Simulation summary

According to r2SCAN, Cd2Ni2Zr5Mg3 (F-43m) has a magnetization M of 0.00 μB per atom.

At the HSE06 level, LiSr2ScSi2 (Pmc21) shows a theoretical energy gap of 0.82 eV.

At the a learned potential level, NiNa2IO6 (P1) (pair: Na Ni) shows a lowest energy to swap two atoms with a machine-learned force field (MLFF-optimized cells, not reoptimized by DFT) of 1.64 eV and an energy above the parent crystal of the most favorable other chemical ordering, from a machine-learning interatomic potential in cells optimized by it and not by DFT (smallest cells, or any if clearly below the parent) of 132 meV atom⁻¹.

According to r2SCAN, ZnGeN2 (P-4m2) has a ΔH_f of -0.27 eV/atom.

According to BEEF-vdW, ScNi2Ga (Fm-3m) (compare: mixture) has a BEEF-vdW formation energy of -0.572 eV/atom, a formation energy uncertainty from the BEEF-vdW ensemble of 0.053 eV/atom, a spread of ΔE = E − E(competing-phase mixture) of 33 meV atom⁻¹ and an ensemble probability of stability against decomposition into its competing phases of 60 %.

According to r2SCAN, Mo3W3Rb2Te6 (P-6) has a crystal density of 7.32 g/cm^3, a decomposition energy ΔE_d (compound minus competing phases) of -2 meV atom⁻¹ and a cohesion energy of 4.50 eV/atom.

According to r²SCAN+rVV10, SnCdRaTe4 (I-4) has an elastic shear modulus of 11 GPa and an E of 27 GPa.

According to r2SCAN, Mg4BaSi3 (P4/mmm) has an elastic shear modulus of 48 GPa and an E of 112 GPa.

According to PBE0, KN3 (P3121) has a theoretical energy gap of 6.84 eV.

At the r²SCAN+U level, MnLiBO3 (Cc) shows a maximum local magnetic moment of 4.03 μ_B, a magnetic polarization J of 0.00 T and an energy change from FM to the most stable non-FM ordering of -31 meV per magnetic atom.

At the r²SCAN+rVV10 level, VSCl (Pmmn) shows a ΔH_f of -1.39 eV/atom.

At the r2SCAN level, RhSr2O4 (I4/mmm) shows a mean atomic volume of 13.7 Å3/atom.

According to r²SCAN+U, Mn3YLa2O9 (Pnma) (remark: the magnetic order is undecided) has a magnetization M of 0.80 μB per atom.

According to r²SCAN+rVV10, CsSn2BrCl4 (I4/mcm) has a magnetization M of 0.00 μB per atom.

According to r²SCAN+U+rVV10, FeTlCl3 (C2/c) has a crystal density of 4.97 g/cm^3 and a decomposition energy ΔE_d (compound minus competing phases) of 19 meV atom⁻¹.

According to r2SCAN, NbNiB2 (Pnma) has a crystal density of 7.48 g/cm^3, a decomposition energy ΔE_d (compound minus competing phases) of 11 meV atom⁻¹, a cohesion energy of 6.53 eV/atom and a Fermi-level density of states of 0.43 per eV per atom.